formula  space group  case  theory  remark  result
bare monoclinic ZrO2(-111)  -  O atom (in C12H10Co2O6; bonded to C; one of 4 alike) of reacted dicobalt hexacarbonyl tert-butylacetylene (rearranged), coverage 0.75 per nm²  r2SCAN on r2SCAN+rVV10 geometries  other products may be lower  Bader charge of O (ground state) -1.14 e; range of the initial-state O 1s shifts over the like atoms (highest less lowest) 0.45 eV
hydroxylated m-HfO2(-111) with terminal and bridging OH coverages of 2.3 and 2.3 nm⁻²  -  O atom (in C6H14O2Ti; bonded to C and Ti, and to Hf of the surface) of the adsorbed product of the step O-H* + O-Ti(OiPr)3* → (O)2Ti(OiPr)2* + iPrOH (earlier: Ti(OiPr)4 binds at O-H and loses OiPr as iPrOH), θ = 0.76 nm⁻²  r2SCAN on r2SCAN+rVV10 geometries  the product may have lower forms  Bader charge of O (ground state) -1.21 e; Bader charge of O (with the core hole, counting its charge) -0.74 e; adsorbate's gain of Bader electrons with the core hole (which overstates the charge transfer) 0.27
hydroxyl-covered hexagonal La2O3(0001) bearing 10.0 OH groups per square nanometer  -  surface O atom (bonded to 2 La, and to Si of the adsorbate; 0.1 Å above the adsorbate-free surface's top heavy atom) beside reacted SiCl4 (split into Cl3Si (on O) and Cl (on La)), θ = 0.83 nm⁻²  r2SCAN on r2SCAN+rVV10 geometries  one of several forms of this termination; the surface is metastable, as it has a lower form; other products may be lower; a little less sure, as it converged slowly  Bader charge of O (with the core hole, counting its charge) -0.89 e
amorphous InGaZnO4 with 6.9 OH per nm²  -  surface O atom (bonded to Ga and Zn, and to Sn of the adsorbate; 0.8 Å below the adsorbate-free surface's top heavy atom) beside the adsorbed product of the step O-SnBr3* + H2O → O-SnBr2(OH)* + HBr (earlier: SnBr4 binds at O-H and loses Br as HBr), coverage 0.86 per nm²  r2SCAN on r2SCAN+rVV10 geometries  one small patch, and a learned potential made the glass; the surface is metastable, as it has a lower form; the product may have lower forms  Bader charge of O (ground state) -1.25 e; Bader charge of O (with the core hole, counting its charge) -0.77 e
beta-Ga2O3  -  Mg–S defect pair (Mg_{Ga}–S_{O}), q = +3, sites: O (3 Ga at 1.84–1.94 Å) and Ga (6 O at 1.94–2.07 Å)  r2SCAN meta-GGA  -  Bader charge of O (one atom 3.6 Å from the defect's centre) -1.27 e; Bader charge of Ga (one atom 4.1 Å from the defect's centre) 2.00 e; Bader charge of Ga (one atom 4.6 Å from the defect's centre) 1.98 e
bare a-Al2O3  -  surface O atom (bonded to H and 2 Al; level with the adsorbate-free surface's top heavy atom) beside reacted EtSH (split into C2H5S (on Al) and H (on O)), θ = 0.90 nm⁻²  r2SCAN on r2SCAN+rVV10 geometries  one small patch, and a learned potential made the glass; other products may be lower  Bader charge of O (ground state) -1.47 e; Bader charge of O (with the core hole, counting its charge) -0.91 e
clean bixbyite In2O3(111) surface  -  surface O atom (bonded to 3 In, and to Hf of the adsorbate; 0.2 Å below the adsorbate-free surface's top heavy atom) beside intact adsorbed HfCp(NMe2)3, θ = 0.56 nm⁻²  r2SCAN on r2SCAN+rVV10 geometries  at best metastable, as a reacted form is lower  Bader charge of O (ground state) -1.29 e; Bader charge of O (with the core hole, counting its charge) -0.83 e
α-quartz SiO2  P3221  C on O's site next to interstitial K, charge -1  r2SCAN meta-GGA  -  Bader charge of O (one atom 4.8 Å from the defect's centre) -1.61 e; Bader charge of O (one atom 5.7 Å from the defect's centre) -1.61 e
bare wurtzite ZnO(10-10)  -  O atom (in C9H21O3Ti; bonded to C and Ti) of the adsorbed product of the step Ti(OiPr)4 → Ti(OiPr)3* + OiPr*, coverage 0.75 per nm²  r2SCAN on r2SCAN+rVV10 geometries  the product may have lower forms  Bader charge of O (ground state) -1.12 e; Bader charge of O (with the core hole, counting its charge) -0.69 e; adsorbate's gain of Bader electrons with the core hole (which overstates the charge transfer) 0.29
am-Ta2O5 with a surface OH concentration of 4.7 per nm²  -  O atom (in C6H15O3Ti; bonded to H and Ti; accepting an H bond from O, donating an H bond to O) of the adsorbed product of the step O-Ti(OiPr)3* + H2O → O-Ti(OH)(OiPr)2* + iPrOH (earlier: Ti(OiPr)4 binds at O-H and loses OiPr as iPrOH), θ = 0.79 nm⁻²  r2SCAN on r2SCAN+rVV10 geometries  one small patch, and a learned potential made the glass; the surface is metastable, as it has a lower form; the product may have lower forms  Bader charge of O (ground state) -1.21 e; Bader charge of O (with the core hole, counting its charge) -0.85 e; adsorbate's gain of Bader electrons with the core hole (which overstates the charge transfer) 0.20
cubic Y2O3  Ia-3  Ge on Y's site next to Ge on Y's site, charge 0, on the Y site with 6 O at 2.25 to 2.33 Å and the Y site with 6 O at 2.28 Å  r2SCAN meta-GGA  -  Bader charge of O (mean over 2 atoms 1.6 Å from the defect's centre) -1.38 e; Bader charge of O (one atom 2.5 Å from the defect's centre) -1.41 e; Bader charge of O (one atom 2.7 Å from the defect's centre) -1.39 e; Bader charge of Y (one atom 2.8 Å from the defect's centre) 2.20 e; Bader charge of O (one atom 3.0 Å from the defect's centre) -1.43 e; Bader charge of O (one atom 3.2 Å from the defect's centre) -1.43 e
HfZrO4  Pc  Al on Hf's site next to W on Hf's site, polar orthorhombic phase, Hf and Zr in alternate (001) planes, charge +1  r2SCAN meta-GGA  -  Bader charge of O (one atom 4.1 Å from the defect's centre) -1.33 e; Bader charge of Zr (one atom 4.5 Å from the defect's centre) 2.67 e; Bader charge of Zr (one atom 5.0 Å from the defect's centre) 2.68 e
HfSiO4  I41/amd, tetragonal  N–Ti defect pair (N_{O}–Ti_{Hf}), charge +1, atom: O with 1 N at 1.51 Å, 1 Si at 1.73 Å and 1 Ti at 2.05 Å, 1.5 Å from the defect  r2SCAN meta-GGA  -  Bader charge of O (ground state) -1.04 e; change in the Bader charge of O (from the perfect crystal) 0.44 e
a-Al2O3 between two TaN(001) contacts  -  O atom (bonded to 1 Al at 1.71 Å and 1 Ta at 1.90 Å with an angle of 139°; 2.0 Å into the amorphous Al2O3 from the electrode's outer plane) in a stack  r2SCAN meta-GGA  one small model of the interface; the stack has a lower, rebuilt form  Bader charge of O (ground state) -1.44 e; gain of electrons on the atom with a core hole (in the bands within about 1 eV of the Fermi level) -0.01
anatase TiO2(101) fluorinated to 5.2 terminal and 5.2 bridging F per nm²  -  O atom (in Cl2MoO2; bonded to Mo) of reacted MoO2Cl2 (turned into Cl2FMoO2 (with F from the slab, on F and Ti)), θ = 0.86 nm⁻²  r2SCAN on r2SCAN+rVV10 geometries  other products may be lower  Bader charge of O (ground state) -0.64 e; Bader charge of O (with the core hole, counting its charge) -0.44 e; adsorbate's gain of Bader electrons with the core hole (which overstates the charge transfer) 0.29